Computed values

PET-OMat-S (machine-learned potential) gives CdZnW2O8 (cadmium zinc tungsten oxide) [P2, No. 3] (at 10 GPa) a volume of 11.6 Å³/atom.